Q: What does DFT (PBEsol) give for Zr4NS (I41md)?
A: The lowest ω_opt(Γ) (< 0 if imaginary) is -38.63 cm^-1.

Task: estimate the MS-B86bl result for neutral antisite Mo on the Se sublattice (site 4 of 4) in TaNb2MoSe8 (Pmm2) (24-atom supercell, referenced to the pure elements) (remark: doubtful: it includes the strain energy of another functional's geometry).
Answer: formation energy E_f 3.97 eV

Q: What does DFT (PBEsol) give for a neutral Al vacancy defect in MnAu2Al (P63/mmc) (32-site supercell)?
A: The density of states N(E) averaged over approximately E_F ± 0.4 eV is 0.397 states/eV per atom, the electron spin polarization in an energy window around E_F is -13.43 %, the net magnetic moment of the simulation cell (spin only) is 33.74 μB and the maximum site-projected spin moment is 4.124 μB.

Task: estimate the r2SCAN meta-GGA result for AcLaTl2Te3Se (Pm).
Answer: harmonic mean of the directional hole effective masses 0.314 m_0, G_H 16.27 GPa, Young's modulus E in the Hill approximation 40.88 GPa, AcLaTl2Se4–AcLaTl2Te4 mixing energy (P2/m endmembers as reference) 8.846 meV atom⁻¹, Poisson's ratio (Voigt–Reuss–Hill average) 0.256 and polycrystalline longitudinal sound velocity 2.719 km s⁻¹

Q: What does WC give for a slab cut parallel to the (110) plane of MgYPdAu (t ≈ 12 Å, outermost Au atoms replaced with Zn)?
A: The density of states N(E) averaged over approximately E_F ± 0.2 eV is 0.613 states/eV per atom.

Task: estimate the r²SCAN+SOC result for La4Pt3Cu (Pmm2).
Answer: density of states N(E) averaged over approximately E_F ± 0.4 eV 0.753 states/eV per atom

Task: estimate the r²SCAN+rVV10 result for a neutral Se vacancy defect (site 5 of 6) in a sheet of TiSnSSe3 (36-site supercell) (remark: doubtful).
Answer: workfunction 5.63 eV

Q: What does HSE06 hybrid DFT give for the (10-11) surface plane of Li6UO6 (R-3m) (film 10.3 angstroms in thickness)?
A: The E_vac − E_CBM is 1.57 eV.

Q: What does DFT (PBEsol) give for CaAg2GaS4 (I-42m) (remark: without LO-TO splitting)?
A: The highest phonon wavenumber at q = 0 (without LO–TO splitting) is 346 cm^-1.

Task: estimate the rVV10 result for W substituting for Bi (3-fold site) in laitakarite (Bi4Se3) (R-3m) (1 in 16) (remark: doubtful: the moment doesn't fit the electron count, so bands are partly filled on this k-mesh).
Answer: calculated highest occupied to lowest unoccupied eigenvalue gap 0.000 eV

Task: estimate the r²SCANh result for a substitutional In impurity at the Mg site in ringwoodite (Mg2SiO4) (on 1 of 16 sublattice sites).
Answer: calculated largest energy gap near the Fermi level 4.355 eV, calculated highest occupied to lowest unoccupied eigenvalue gap 0.705 eV, net magnetic moment of the simulation cell (spin only) 1 μB and maximum site-projected spin moment 0.233 μB
As measured, undoped Mg2SiO4 (forsterite, Pnma) has an optical gap of 7.5 eV (single crystal, onset of absorption, possibly excitonic, band gap may be higher, optical transmission).

Q: What does rev-vdW-DF2 give for Hf2TiSnTe5S3 (Pm)?
A: The volume per atom is 27.2 Å3/atom.

Q: What does r2SCAN meta-GGA give for a neutral Nb-on-Ta antisite (site 2 of 2) in V2NbTa2C5 (R3m) (40-atom cell)?
A: The average outward breathing displacement of the defect's nearest neighbours is 0.015 Å and the largest host-atom relaxation distance is 0.026 Å.

Task: estimate the HSE06 hybrid DFT result for Ba2PdAg3Ga4 (P-4m2).
Answer: calculated energy band gap 0.00 eV

Q: What does HSE06 hybrid DFT give for the (110) surface plane of Y2CuTe (Cmcm) (film 7.9 angstroms in thickness)?
A: The workfunction is 2.97 eV.

Q: What does DFT (PBEsol) give for a neutral Pt vacancy defect (site 2 of 4) in SrPt4ZnSb (P-1) (42-site supercell)?
A: The density of states N(E) averaged over approximately E_F ± 0.4 eV is 0.362 states/eV per atom.

Q: What does DFT (PBEsol) give for La4PoTe3 (Pm-3m)?
A: The volume per atom is 33.2 Å3/atom.

Task: estimate the optPBE-vdW result for a substitutional Ti impurity at the Hf site in Co2HfSi2 (I4/mmm) (on 1 of 5 sublattice sites) (remark: doubtful: it includes the strain energy of another functional's geometry).
Answer: substitutional energy 0.66 eV

Q: What does r²SCAN+rVV10 give for the (110) surface of ScIrGa2 (Cmcm) (11.5 Å film)?
A: The density of states N(E) averaged over approximately E_F ± 0.2 eV is 0.459 states/eV per atom.

Task: estimate the vdW-DF2 result for SrMgAl4 (P6/mmm).
Answer: formation energy from the elements -0.24 eV per atom

Q: What does r²SCAN+SOC give for the (311) surface of Ag (Fm-3m) (4.9 Å film)?
A: The density of states N(E) averaged over approximately E_F ± 0.2 eV is 0.261 states/eV per atom.

Q: What does HSE06 hybrid DFT give for SrFeRhAs2 (I-4m2)?
A: The density of states N(E) averaged over approximately E_F ± 0.2 eV is 0.298 states/eV per atom.

Task: estimate the DFT (PBEsol) result for a slab cut parallel to the (110) plane of Rb3Bi (roughly 10 angstroms thick) (remark: doubtful).
Answer: workfunction 2.62 eV

Q: What does DFT (PBEsol) give for Ba2EuCu6Al3 (C2/m)?
A: The volume per atom is 21.2 Å3/atom.

Q: What does SCAN+rVV10 give for the (110) surface plane of Y4ScSe4 (I4/m) (film 18.5 angstroms in thickness)?
A: The workfunction is 3.16 eV.

Task: estimate the r²SCAN+rVV10 result for Ti2CrIr (Fm-3m).
Answer: density of states N(E) averaged over approximately E_F ± 0.4 eV 0.636 states/eV per atom, electron spin polarization in an energy window around E_F -73.82 % and maximum site-projected spin moment 1.705 μB

Q: What does MACE-MPA-0 (machine-learned potential) give for a substitutional Sn impurity at the Ge site (site 1 of 2) in SrMgRh2Ge2 (P4mm) (on 1 of 8 sublattice sites)?
A: The substitutional energy is 0.45 eV.

Q: What does mBEEF give for ordered Ta0.5Nb1.5CN (P-6m2)?
A: The density of states N(E) averaged over approximately E_F ± 0.2 eV is 0.400 states/eV per atom.

Task: estimate the HSE06 hybrid DFT result for Mg6S5Se (C222).
Answer: lattice parameter a 5.714 Å, length of lattice vector b 17.11 Å, lattice parameter c 5.712 Å, D_calc 2.289 g/cm3, nearest-neighbor distance averaged over all atoms 2.463 Å and average bond length from Se to its 4 closest atoms 2.550 Å

Task: estimate the HSE06 hybrid DFT result for a neutral Hf vacancy defect (13-fold site) in Co2Hf3Si4 (C2/m) (27-site supercell).
Answer: density of states N(E) averaged over approximately E_F ± 0.4 eV 0.356 states/eV per atom

Task: estimate the HSE06 hybrid DFT result for a neutral O vacancy defect in A-site-ordered perovskite AgCu3V4O12 (40-site supercell) (remark: doubtful: the cells may be in different spin or electronic states, so their differences needn't come from the stated change).
Answer: density of states N(E) averaged over approximately E_F ± 0.4 eV 0.006 states/eV per atom

Task: estimate the N12 result for a neutral Ta vacancy defect (next to 12 Co, 2 Nb and 2 Ta) in ordered Ta0.75Nb0.25Co2 (P-4m2) (24-atom supercell, referenced to the pure elements) (remark: doubtful: it includes the strain energy of another functional's geometry).
Answer: formation energy E_f 3.70 eV